First-principles data

* hexagonal NaLaNiCuAs<sub>2</sub> (P-6m2), +0.8% biaxial strain in the (0001) plane: PET-OMat-S (machine-learned potential) volume per atom 20.8 Å3/atom
* cubic Cd<sub>4</sub>Ga<sub>6</sub>O<sub>12</sub>S (I-43m): DFT (LDA) average electron effective mass 0.24 m0
* orthorhombic PbSnS<sub>2</sub> (Amm2), +1% biaxial strain in the (001) plane: rVV10 average electron effective mass 0.15 m0
* monoclinic Li<sub>2</sub>HgSiSSe<sub>3</sub> (Cm): MACE-MPA-0 (machine-learned potential) formation energy from the elements -0.75 eV atom⁻¹
* orthorhombic Mo<sub>3</sub>VS<sub>8</sub> (Imm2): r2SCAN+rVV10 mean density of states in a window of roughly ±0.4 eV centred on E<sub>F</sub> 0.270 states/eV per atom
* α-MoB2 (P6/mmm), -1.5% biaxial strain in the (11-20) plane: optB88-vdW mean density of states in a window of roughly ±0.2 eV centred on E<sub>F</sub> 0.500 states/eV per atom, mean Fermi speed 6.394 10⁵ m/s, ΔE vs. the undeformed cell 7.914 meV/atom, ⟨σ<sub>∥</sub>⟩ (tension positive) -9.647 GPa
* hexagonal KSnAs (P6<sub>3</sub>mc): DFT-PBEsol directionally averaged hole effective mass (harmonic mean) 0.304 m0
* orthorhombic POCl<sub>3</sub> (Pmn2<sub>1</sub>): mBJ (remark: doubtful) average electron effective mass 3.97 m0
* orthorhombic VRh (Cmmm), -3% biaxial strain in the (001) plane: PBEsol+SOC mean density of states in a window of roughly ±0.2 eV centred on E<sub>F</sub> 0.803 states/eV per atom, mean Fermi speed 2.502 10⁵ m/s
* triclinic Ti<sub>2</sub>TaMoC<sub>3</sub> (P-1), P-1 order with 80% unlike pairs: BEEF-vdW (remark: doubtful: it includes the strain energy of another functional's geometry) formation energy from the elements -0.64 eV atom⁻¹
* tetragonal VCrFe (P4/nmm): LAK (remark: doubtful) volume per atom 12.8 Å3/atom
* rhombohedral Cd<sub>6</sub>HgSe<sub>7</sub> (R3m): DFT (r2SCAN) formation energy from the elements -0.68 eV atom⁻¹